Task: estimate the DFT (r2SCAN) result for the neutral point defect V_S in Mn2CaSr4O6S2 (space group P-4m2) (S-rich).
Answer: unrelaxed defect formation energy 4.42 eV and total moment difference (final − initial) 0.0 μ_B

Task: estimate the DFT (r2SCAN) result for the neutral point defect V_Ag in α-silver gallate (space group R-3m) (Ag-rich).
Answer: unrelaxed defect formation energy 1.74 eV

Task: estimate the r2SCAN+rVV10 result for the neutral point defect V_Al in AlCdAsSe (space group R3m) (Al-rich) (remark: ends as Se on Al's site beside a vacancy of Se).
Answer: unrelaxed defect formation energy 4.94 eV and total moment difference (final − initial) 1 μ_B

Task: estimate the DFT (r2SCAN) result for the neutral point defect V_H in cubic holmium dihydride (H-rich).
Answer: unrelaxed defect formation energy 1.59 eV

Q: What does DFT (r2SCAN) give for the neutral point defect V_Ba in benitoite (TiBaSi3O9) (Ba-rich)?
A: The unrelaxed defect formation energy is 12.22 eV.

Q: What does DFT (r2SCAN) give for the neutral point defect V_Ag in Ag2BaGeS4 (space group I-42m) (Ag-rich)?
A: The unrelaxed defect formation energy is 0.46 eV.

Q: What does DFT (r2SCAN) give for the neutral point defect V_Si in CoCrSi (space group Pnma) (Si-rich)?
A: The unrelaxed defect formation energy is 4.40 eV and the total moment difference (final − initial) is 1.9 μ_B.

Task: estimate the DFT (r2SCAN) result for a neutral Zn vacancy in BaY2Zn3 (space group P4/mmm) (site 2h at 0.5 0.5 0.21, Zn-rich).
Answer: unrelaxed defect formation energy 0.97 eV

Task: estimate the DFT (r2SCAN) result for the neutral point defect V_B in AlCr4B6 MAB phase (site 4j at 0 0.23 0.5, B-rich).
Answer: unrelaxed defect formation energy 1.71 eV and total moment difference (final − initial) -2.4 μ_B

Task: estimate the r2SCAN+rVV10 result for the neutral point defect V_Se in Sb4Se3S3 (space group Pmc2_1) (site 2a at 0 0.38 0.53, Se-rich).
Answer: unrelaxed defect formation energy 1.96 eV and total moment difference (final − initial) 0.0 μ_B

Q: What does DFT (r2SCAN) give for the neutral point defect V_S in HfCr3Cu2S8 (space group Pmna) (site 4h at 0 0.49 0.75, S-rich)?
A: The unrelaxed defect formation energy is 3.16 eV and the total moment difference (final − initial) is 1.5 μ_B.

Q: What does r2SCAN+rVV10 give for the neutral point defect V_Mg in AlMg2AgTe4 (space group I-42m) (Mg-rich)?
A: The unrelaxed defect formation energy is 4.09 eV and the total moment difference (final − initial) is 2 μ_B.

Q: What does DFT (r2SCAN) give for the neutral point defect V_Ag in AgZr4C3 (space group P6_3/mmc) (Ag-rich)?
A: The unrelaxed defect formation energy is 1.07 eV and the total moment difference (final − initial) is -1.8 μ_B.

Task: estimate the DFT (r2SCAN) result for the neutral point defect V_Cu in Bi2CuZr6 (space group P-62m) (Cu-rich).
Answer: unrelaxed defect formation energy 1.95 eV and total moment difference (final − initial) 0.0 μ_B

Task: estimate the DFT (r2SCAN) result for a neutral Zr vacancy in ZrPtGa (space group P-62c) (Zr-rich).
Answer: unrelaxed defect formation energy 4.06 eV and total moment difference (final − initial) 0.0 μ_B

Task: estimate the DFT (r2SCAN) result for a neutral O vacancy in LiPbP3O9 (space group P-1) (site 2i at 0.43 0.43 0.84, O-rich).
Answer: unrelaxed defect formation energy 4.56 eV and total moment difference (final − initial) 0.0 μ_B